Computed values

compound; symmetry; experimental value; functional; result
NaZr6N3S6(0001) surface; P-31m, #162; -; r2SCAN meta-GGA; electron work function 3.3 eV
ZnI2; P1, #1; "ZnI2 (I41/acd): cohesive energy 1.91 eV per atom (heats of formation); ZnI2 (cubic): density 4.666 g/cm³ (287.35 K)"; r2SCAN+rVV10; "calculated density 4.93 g/cm^3; cohesive energy 2.16 eV per atom"
In9Se8; P-6m2; -; r2SCAN+rVV10; "proportion of the equilibrium particle surface occupied by the dominant facet type 78 %; elongation of the Wulff shape 1"
Sr7Bi2Sn23O32; P1, #1; -; r2SCAN meta-GGA; bulk modulus 32 GPa